DFT results

Task: estimate the harmonic transition-state theory on optB88-vdW//rev-vdW-DF2 result for the step in which surface-bound Al(N(CH3)2)3 and IrF6 react to leave Al(N(CH3)2)3F and IrF5 bound to the (110) face of IrAl terminated by aluminum and iridium (remark: the same calculation in rev-vdW-DF2 missed its lab check on barriers; only an estimate, as no saddle converged).
Answer: common logarithm of the rate constant of the back reaction in s⁻¹ per site, at 300 °C and unit coverages -7.5

Q: What does r2SCAN + T-matrix and Boltzmann transport give for cadmium incorporated on the silicon sublattice in 3C-SiC [F-43m, No. 216] (charge state -2, free-carrier scattering neglected) (remark: this method missed its lab check on dopants that give free carriers; the defect's scattering is probably a little low; may not be converged in the phonon mesh)?
A: The defect concentration for a 10% reduction in lattice thermal conductivity at 300 K is 1.9e+18 cm⁻³ and the defect concentration for a 50% reduction in lattice thermal conductivity at 300 K is 5.7e+19 cm⁻³.